Simulation summary

| compound | space group | system | functional | remark | me* [m_0] |
|---|---|---|---|---|---|
| rhombohedral Zn₂Ga₃AlO₈ | R3̄m | shear strain of +1.8% between the [11̄00] and [0001] directions | PBEsol | - | 0.26 |
| orthorhombic AgAlS₂ | Pna2₁ | - | r²SCAN | - | 0.24 |
| triclinic C₁₈H₄F₄N₄Se₄ | P1̄ | in the C₁₈H₄F₄N₄S₄ lattice | r2SCAN+D4 | doubtful | 1.69 |
| hexagonal LiBeP | P6₃/mmc | - | revTPSS | - | 0.29 |
| tetragonal CsNa₃S₂ | P4̄m2 | - | TASK | - | 0.42 |
| triclinic C₃H₆Cl₆Si₃ | P1̄ | - | r2SCAN+D3(BJ)-ATM | doubtful | 2.83 |
| triclinic Li₂InAlSSe₃ | P1 | - | HSE06 | - | 0.30 |
| triclinic Pb₄Sb₆S₁₃ | P1 | at 1.5 GPa | HISS+SOC | - | 0.31 |